rev-vdW-DF2 run on CHCHC(O)CHCCHC(ads) → CCHC(O)CHCCHC(ads) + H(ads) on the Ru(0001) surface (remark: this method missed its lab check) finished: activation energy from the adsorbed reactant = 0.26 eV
rev-vdW-DF2 run on elementary step CH3NCH2* → CH3NCH* + H* on the Al-terminated (110) surface of γ-TiAl (remark: this method missed its lab check) finished: activation energy from the adsorbed reactant = 0.38 eV, E_a,app (from the gas-phase reactant) = -1.17 eV
rev-vdW-DF2 run on the reaction OH* → H* + O* on Mo(321) (remark: this method missed its lab check) finished: activation energy from the adsorbed reactant = 0.82 eV
r2SCAN+rVV10//rev-vdW-DF2 run on IrO2(ads) → IrO(ads) + O(ads) on the Ir(111) surface (remark: the same calculation in rev-vdW-DF2 missed its lab check) finished: activation energy from the adsorbed reactant = 0.68 eV
optB88-vdW//rev-vdW-DF2 run on carbon-depositing step CCO* → CO* + C* on the (111) face of rhodium (remark: the same calculation in rev-vdW-DF2 missed its lab check) finished: activation energy from the adsorbed reactant = 0.58 eV
rev-vdW-DF2 run on CH3NH2(ads) → CH2NH2(ads) + H(ads) on C54-TiSi2(131) (Si/Ti termination, a < b < c) (remark: this method missed its lab check) finished: activation energy from the adsorbed reactant = 0.96 eV, E_a,app (from the gas-phase reactant) = -0.67 eV
rev-vdW-DF2 run on the reaction cyclo[CH(SiH)CHCHCHCH]* → (Cp)* + SiH* on Ni/Si-terminated NiSi(010) (axes b < a < c) (remark: this method missed its lab check) finished: activation energy from the adsorbed reactant = 0.67 eV
r2SCAN+rVV10//rev-vdW-DF2 run on cleavage of iodine from surface-bound Al(CH3)ClI, with Al(CH3)Cl and I both staying adsorbed, on θ-CuAl2(001) terminated by aluminum (remark: the same calculation in rev-vdW-DF2 missed its lab check) finished: activation energy from the adsorbed reactant = 0.21 eV, E_a,app (from the gas-phase reactant) = -1.58 eV
rev-vdW-DF2 run on MoNCl3* decomposition to MoNCl2* + Cl* over Mo/N-terminated β-Mo2N(001) (remark: this method missed its lab check) finished: activation energy from the adsorbed reactant = 0.19 eV